Relaxed structures from a DFT study of the reaction Si2H6* + I* → SiH3SiH2* + HI* on Si-terminated Mo3Si(110) precovered with 5.9 I per nm²

They can include metastable forms and reference structures, such as a clean host or a free molecule. Learned potentials proposed many of the starting structures, and made any amorphous part.

A slab (I8Mo48Si24), relaxed in rev-vdW-DF2 with the first 32 atoms held:
80
Lattice="11.9807 0 0 -3.9936 11.2955 0 0 0 25" pbc="T T F"
Si 5.99 0 6
Si 9.984 1.412 6
Si 1.997 2.824 6
Si 5.99 4.236 6
Si -1.997 5.648 6
Si 1.997 7.06 6
Si 5.99 8.472 6
Si -1.997 9.884 6
Mo 0.499 0.706 6.865
Mo 3.494 0.706 6.865
Mo -0.499 3.53 6.865
Mo 8.486 3.53 6.865
Mo 4.493 6.354 6.865
Mo 7.488 6.354 6.865
Mo 0.499 9.178 6.865
Mo 3.494 9.178 6.865
Mo 7.987 0.706 7.729
Mo 5.99 2.118 7.729
Mo 3.994 3.53 7.729
Mo 1.997 4.942 7.729
Mo 0 6.354 7.729
Mo -1.997 7.766 7.729
Mo 7.987 9.178 7.729
Mo 5.99 10.589 7.729
Mo 1.498 2.118 8.594
Mo 10.483 2.118 8.594
Mo 6.489 4.942 8.594
Mo 9.485 4.942 8.594
Mo 2.496 7.766 8.594
Mo 5.491 7.766 8.594
Mo -1.498 10.589 8.594
Mo 1.498 10.589 8.594
Si 3.986 1.407 9.44
Si 7.989 2.811 9.431
Si 0 4.234 9.428
Si 7.981 7.06 9.436
Si -0.006 8.475 9.441
Si 3.998 9.876 9.427
Si 3.994 5.659 9.451
Si 7.98 11.279 9.467
Mo 9.45 0.607 10.316
Mo 6.553 0.786 10.318
Mo 5.427 3.456 10.314
Mo 2.54 3.613 10.314
Mo 1.433 6.273 10.327
Mo -1.425 6.428 10.319
Mo -2.566 9.116 10.319
Mo 6.549 9.25 10.371
Mo -0.008 2.103 11.134
Mo 9.978 3.522 11.103
Mo 7.972 4.927 11.098
Mo 4.009 7.776 11.136
Mo 1.998 9.177 11.11
Mo 0.006 10.603 11.122
Mo 1.996 0.709 11.166
Mo 5.987 6.363 11.155
Mo 4.431 2.055 12.11
Mo 7.56 2.295 12.098
Mo 0.355 4.752 12.116
Mo 3.599 5.041 12.12
Mo 8.361 7.623 12.072
Mo -0.354 7.92 12.114
Mo 4.399 10.404 12.082
Mo 7.618 10.753 12.299
Si 5.972 0.085 12.69
Si 9.962 1.358 12.68
Si 2.052 2.859 12.712
Si 5.94 4.18 12.693
Si -1.939 5.651 12.671
Si 1.946 7.049 12.674
Si -2.019 9.837 12.699
Si 6.038 8.519 12.873
I 8.681 6.422 14.71
I 3.223 10.287 14.71
I 8.693 2.403 14.759
I 0.43 3.673 14.775
I 3.147 6.063 14.765
I -0.604 9.031 14.795
I 7.914 11.171 15.015
I 5.88 8.194 15.583
